First-principles data

Mg2Ta2O7 (C2/m) by DFT-r2SCAN (remark: without LO-TO splitting) → top zone-centre optical mode 958 cm-1
BaZnGa (P-6m2) by vdW-DF3-opt1 → volume 27 Å^3/atom
ordered Ba0.5Sr0.25Ca0.25O (P2/m), applied [100]–[010] shear of +1.8% by DFT-r2SCAN → ε_s 39
CdZn2STe2 (I-4m2), -1.5% uniaxial strain along [001] by vdW-DF-C09 → volume 26 Å^3/atom
Mn2SnS4 (Cmmm), applied [010]–[100] shear of +2.25% by DFT-PBEsol → net magnetization 0.0 Bohr magnetons per atom
GaNbO4 (I41md) by r2SCAN+rVV10 → average electron effective mass 1.15 mₑ
CaTl2O2 (R-3m) by PET-OMAD-S+D3(BJ) (machine-learned potential) → K_0 56 GPa
Ag3Ge (Pm-3m) by DFT-r2SCAN → formation energy 0.1 eV/atom
Sc2FeRuIn2 (Amm2), +3.6% uniaxial strain along [100], other dimensions held by SOGGA (remark: without LO-TO splitting) → top zone-centre optical mode 274 cm-1
Hf2AlC (R-3m) by DFT-HSE06 → second-order elastic constant C13 63.29 GPa, second-order elastic constant C33 259.3 GPa, second-order elastic constant C44 91.12 GPa, Poisson's ratio (Hill) 0.205, longitudinal wave velocity of the polycrystalline aggregate 5.279 km s⁻¹, shear sound speed (polycrystalline) 3.216 km s⁻¹
W2SO5 (P4mm) by DFT-r2SCAN (remark: doubtful: the cell and its end members may not have kept one structure) → alloy formation enthalpy from the P4/nmm parent compounds WO3 and WS3 19.37 meV per atom
InGa3PSb3 (P3m1), +2% uniaxial strain along [0001] by DFT-r2SCAN → mean transverse strain ε_trans -0.353 %